Crystal  Space group  Case  Theory  Remark  Result
orthorhombic MgPd₂  Pnma  (001) face, 12.2 Å film  r²SCAN  -  WF 4.09 eV
cubic Y₃GaN  Pm-3m  V_Y[0] center, 40-atom cell, from the pure elements  PET-OMat-S (machine-learned potential)  -  E_form 1.87 eV
triclinic VS₂N₃Cl₂  P-1  -  rev-vdW-DF2  doubtful  conduction-band effective mass 6.33 m₀
cubic HfMn  Fd-3m  Zr_Hf center, 1 in 12  MACE-MPA-0 (machine-learned potential)  -  ΔE_sub 0.20 eV
tetragonal magnesium germanium nitride (MgGeN₂)  I-42d  (110) face, 10.0 Å film  rMS-RPBEl  doubtful: it includes the strain energy of another functional's geometry  surface energy σ 1.67 J/m2
tetragonal V₂MoO₆  P4₂/mnm  (001) face, 8.2 Å film  MACE-MPA-0 (machine-learned potential)  -  surface energy σ 1.12 J/m2
tetragonal MgPt₂In  P4/mmm  Fe_Pt center, 1 in 16  MS-PBEl  doubtful: it includes the strain energy of another functional's geometry  ΔE_sub 1.61 eV
Tl2HgSnTe4  I-42m  (100) surface, 16.8 Å film  HSE06  -  conduction band minimum below the vacuum level 4.43 eV
cubic CaAgRhH₆  F-43m  -  HSE06  -  computed largest energy gap near the Fermi level 3.406 eV; computed energy gap between occupied and unoccupied states 3.406 eV
AlB2-type scandium diboride  -  Se_B center, 1 in 16  PBEsol  -  ΔE_sub 1.60 eV
tetragonal NaAgIn₂Te₄  I-42m  Sn_In center, 1 in 10  PBEsol  doubtful: the k-mesh, or the interpolation on it, may be too coarse  M_tot per cell 0.247 Bohr magnetons; largest single-site spin moment (m_max) 0.034 Bohr magnetons
B20 CoGe  P213  -  PBEsol  -  V/N 11.9 Å^3/atom
V3Ga2N  P4132  -  r2SCAN-L  doubtful: it includes the strain energy of another functional's geometry  formation energy per atom -0.64 eV per atom
Nb2Mo  I4/mmm  -  PBEsol  -  V/N 16.7 Å^3/atom
tetragonal hafnium germanate (HfGeO₄)  P-42₁m  Si_Ge center, 1 in 4  PET-MAD-S 1.6+D3(BJ) (machine-learned potential)  -  ΔE_sub -2.67 eV
monoclinic lutetium orthovanadate (LuVO₄)  C2/c  Ru_Lu center, 1 in 4  HSE06  -  ΔE_sub 9.26 eV